Hf8C3N2 (space group C2/m) / DFT-r2SCAN / cell volume per atom: 14.8 Å³/atom